DFT results

Task: estimate the r2SCAN+rVV10 result for BaIn2Sb in P4mm.
Answer: interband ε2 (3 eV) 23 and interband ε2 (5 eV) 4.9

Q: What does DFT-r2SCAN give for Mg3Au2Zn in P4/mmm?
A: The interband ε2 (0.5 eV) is 90, the interband ε2 (0.75 eV) is 57, the interband ε2 (1 eV) is 54, the interband ε2 (1.25 eV) is 49, the interband ε2 (1.5 eV) is 35 and the interband ε2 (2 eV) is 10.

Task: estimate the DFT-r2SCAN result for χ-WCo3.
Answer: interband ε2 (3 eV) 32 and interband ε2 (5 eV) 10

Q: What does DFT-r2SCAN give for Ba2PdPt3Zn4 in P-4m2?
A: The interband ε2 (0.5 eV) is 52, the interband ε2 (0.75 eV) is 40, the interband ε2 (1 eV) is 27, the interband ε2 (1.25 eV) is 31, the interband ε2 (1.5 eV) is 29 and the interband ε2 (2 eV) is 14.

Q: What does DFT-r2SCAN give for LaAg2Sn in Fm-3m?
A: The interband ε2 (0.5 eV) is 17, the interband ε2 (0.75 eV) is 20, the interband ε2 (1 eV) is 23, the interband ε2 (1.25 eV) is 21, the interband ε2 (1.5 eV) is 24 and the interband ε2 (2 eV) is 16.

Task: estimate the DFT-r2SCAN result for Sc6Pt2Ga in Immm.
Answer: interband ε2 (0.5 eV) 65, interband ε2 (0.75 eV) 41, interband ε2 (1 eV) 37, interband ε2 (1.25 eV) 33, interband ε2 (1.5 eV) 27 and interband ε2 (2 eV) 18

Q: What does r2SCAN+U give for Sr3CoMn2O9 in C2/m?
A: The interband ε2 (3 eV) is 4.9 and the interband ε2 (5 eV) is 2.9.

Q: What does DFT-r2SCAN give for La4Zn3Si in P4/mmm?
A: The interband ε2 (0.5 eV) is 78, the interband ε2 (0.75 eV) is 49, the interband ε2 (1 eV) is 35, the interband ε2 (1.25 eV) is 34, the interband ε2 (1.5 eV) is 26 and the interband ε2 (2 eV) is 22.

Q: What does DFT-r2SCAN give for MgCuAu3 in C2/c?
A: The interband ε2 (0.5 eV) is 95, the interband ε2 (0.75 eV) is 36, the interband ε2 (1 eV) is 25, the interband ε2 (1.25 eV) is 16, the interband ε2 (1.5 eV) is 9.8 and the interband ε2 (2 eV) is 5.3.

Task: estimate the DFT-r2SCAN result for YMoC2 in Pnma.
Answer: interband ε2 (0.5 eV) 54, interband ε2 (0.75 eV) 33, interband ε2 (1 eV) 18, interband ε2 (1.25 eV) 15, interband ε2 (1.5 eV) 21 and interband ε2 (2 eV) 18

Task: estimate the DFT-r2SCAN result for YPt2In in P21/m.
Answer: interband ε2 (3 eV) 11 and interband ε2 (5 eV) 6.6

Task: estimate the DFT-r2SCAN result for ScZr2Ni in Cmcm.
Answer: interband ε2 (3 eV) 14 and interband ε2 (5 eV) 7.8